First-principles data

In dangling bond (back-bonded to two As and one O) near the Al$_2$O$_3$/In-terminated InAs(001) interface, 0.7 Å into the InAs from interface 2, the lower cation-terminated (001) face of InAs against Al2O3, total charge +1, reaction: In-H + H in a bond of the channel → bare In + H2 by hybrid DFT (HSE06) (remark: one path at one site in one model; not checked against measurements) -> E$_a$,fwd 0.68 eV, reverse activation energy 1.49 eV, energy difference between final and initial states, E$_f$ − E$_i$ -0.81 eV
a-In$_2$O$_3$, In atom (bonded to 5 O and 1 H; to 5 O without the defect; 2.08 Å from the defect) at interstitial H (charge -1; as H on metal; nearest metals In at 2.0 Å, In at 2.1 Å, In at 2.4 Å, In at 2.8 Å and In at 3.3 Å) by LAK on r2SCAN geometries (remark: such values missed their lab check, which had only other elements; a learned potential made the glass; usually not the lowest form at this charge) -> C_Q(¹¹⁵In) -145 MHz
bare Rh(111), surface Rh atom (bonded to 9 Rh, and to C of the adsorbate; 0.1 Å above the adsorbate-free surface's top heavy atom; one of 2 alike) beside intact adsorbed HfCp(NMe2)3, coverage 1.01 per nm² by r2SCAN on r2SCAN+rVV10 geometries (remark: partly dissociated, with a bond stretched by over 18%) -> Rh Bader charge (ground state) 0.01 e, QTAIM charge of Rh in the presence of the core hole, including the hole's charge -0.10 e, highest minus lowest initial-state Rh 3d5/2 core-level shift (CLS) among like atoms 0.20 eV
cubic yttrium sesquioxide (space group Ia$\bar{3}$, No. 206), Mn dopant on an Y site, at the Y site with 6 O neighbors (average distance 2.28 Å), spin moment 4 μB in the 0 charge state and 5 μB in the -1 charge state by hybrid DFT (HSE06) (remark: the carrier changes its orbital on the way; the host also self-traps holes; such barriers missed their lab check, and real ones can be far lower) -> Marcus-theory energy barrier to hole capture, initial charge -1 0.13 eV
clean (111) surface of iridium, band of the bend of CH bonded to two C and Ir (mixed with the bend of CH bonded to two C and Pt; C-C stretch of CH bonded to two C and Pt; the highest in wavenumber of 6 such; one mode per cell) at the reacting site after the step Pt(MeCp)Me3 → Pt(MeCp)Me2* + Me*, 1.0 nm² surface cell by r2SCAN+rVV10 (remark: other bonds also changed, which the equation doesn't show; the product may have lower forms) -> relative contribution of the named vibration to the band 30 %
otherwise H-passivated Si(110) surface, reaction SiH4(g) → SiH3* + H* (dissociative adsorption) at two top atoms that face each other across a trough (bare Si and bare Si), 1.25 nm² supercell by r2SCAN+rVV10 (remark: this method missed its lab check on barriers; a barrierless path may exist) -> activation barrier from the adsorbed state 0.15 eV, relative energy of the transition state (zero = separated reactants) -0.02 eV, reverse activation energy 2.33 eV, overall reaction barrier, maximum energy rise from any state to a subsequent state 0.15 eV
Ga interstitial near the amorphous HfO$_2$/amorphous In$_3$GaZn$_2$O$_8$ interface, 0.0 Å into the amorphous In3GaZn2O8 from interface 2, bonded to 4 O at charge +3, bonded to 1 Ga + 3 O at charge +1, Fermi level at the VBM of amorphous In3GaZn2O8, against α-Ga by HISS (remark: one site in one model; includes a wider rearrangement of the stack; not converged with the cell's size; a hybrid's energy for a metal is a doubtful reference; not checked against measurements) -> formation energy, charge state +3 -8.87 eV, formation energy, charge state +2 -4.24 eV, formation energy, charge state +1 -1.51 eV
titanium aluminum nitride (Ti$_2$AlN) (space group P6$_3$/mmc, No. 194), Os dopant on a Ti site by RPBE on r2SCAN geometries (remark: not checked against measurements) -> Os impurity formation energy, referenced to bulk Os and bulk Ti 2.68 eV
amorphous In-Zn oxide (In:Zn = 5:1), O atom (bonded to 2 In and 1 Zn; to 3 In and 1 Zn without the defect; 2.89 Å from the defect) at an O vacancy holding two H (charge 0; as two H on metals; the missing O was bonded to 2 In and 1 Zn; nearest metals Zn at 2.0 Å, In at 2.2 Å, In at 2.5 Å, Zn at 2.7 Å and In at 3.5 Å) by HSE06 on r2SCAN geometries (remark: such values missed their lab check; a learned potential made the glass; includes a lasting rearrangement of the glass) -> ¹⁷O quadrupole coupling C_Q (eQV_zz/h) 4.01 MHz
amorphous InGaZnO_x (In/Ga/Zn molar ratio 1/3/2), Ga atom (neighbours O at 1.83, 1.89 and 1.93 Å; H at 1.55 Å; nearest metal Ga at 3.11 Å; 1.55 Å from the defect) at an O vacancy with one H 3.8 Å away (charge -1; as H on metal; the missing O was bonded to 3 Ga; the metals nearest to the vacant site are Ga at 1.4 Å, In at 2.1 Å, Zn at 2.4 Å, Ga at 3.3 Å and Ga at 3.4 Å) by r2SCAN ΔSCF (remark: not checked against measurements; a learned potential made the glass; metals trap two of the electrons, and in HSE06 such forms are almost never as stable as charge +1; without the cell's charged background, about 0.2 eV higher per unit of positive charge) -> core-electron binding energy shift ΔCEBE of Ga 2p from the Ga mean in the defect-free film -0.25 eV
reaction NbCp2* → Nb(Cp)* + (Cp)* on Si-terminated NbSi2(10-12) by harmonic transition-state theory on optB88-vdW//rev-vdW-DF2 (remark: the same calculation in rev-vdW-DF2 missed its lab check on barriers; an adsorbate's ring lies on the surface, and has nearly left its metal) -> base-10 logarithm of the forward reaction rate constant in s⁻¹ at 200 °C 11.5, base-10 logarithm of the forward reaction rate constant in s⁻¹ at 300 °C 11.9, base-10 logarithm of the forward reaction rate constant in s⁻¹ at 400 °C 12.1
amorphous In-Ga-O with In:Ga = 2:1, In atom (bonded to 5 O; to 6 O without the defect; 2.53 Å from the defect) at an O vacancy (charge +2; the missing O was bonded to 2 In and 1 Ga; nearest metals Ga at 1.9 Å, In at 2.5 Å, In at 2.8 Å, In at 3.2 Å and In at 3.6 Å) by LAK on r2SCAN geometries (remark: such values missed their lab check, which had only other elements; a learned potential made the glass; includes a lasting rearrangement of the glass) -> C_Q(¹¹⁵In) -296 MHz